Calculations on a C atom (in C13H17O4Zr; bonded to 3 C and Zr) of the adsorbed product of the step O-Zr(MeCp)2(OMe)* + O3 → O-Zr(MeCp)(OMe)(MeCpO3)* (earlier: Zr(MeCp)2Me(OMe) binds at O-H and loses Me as CH4) on α-cristobalite SiO$_2$ (101) with silanol number α$_{OH}$ = 4.9 nm⁻² (single silanols) (coverage = 0.61/nm2) with PBEsol ΔSCF on r2SCAN+rVV10 geometries (remark: its lab check passed, but had no case like this; the product may have lower forms) yield an E$_B$(C 1s) (adsorbate-free surface E$_{vac}$ = 0, calibrated to one experimental line) of 290.94 eV.